Computed values

crystal	space group	case	method	remark	mean atomic volume [Å^3/atom]
Bi3SbTe6	R-3m	at 2 GPa	rev-vdW-DF2	-	32.6
Cu2NaS4V	P-42m	-	MACE-MPA-0 (machine-learned potential)	-	25.5
BrCa4IP2	R-3m	-	r2SCAN	-	28.5
GeO6Sn2Zn3	P4mm	-	rev-vdW-DF2	-	15.2
InGaAlP3	P3m1	-	r2SCAN	-	22.1
Mn4Co2GaSi	P-4m2	+1.2% biaxial strain in the (001) plane	PET-OMat-S (machine-learned potential)	-	11.6
C5N4	R3c	at 3 GPa	rev-vdW-DF2	-	11.9
TiWCo9Cu	R3m	+1.5% uniaxial strain along [1-100]	r2SCAN	doubtful	11.4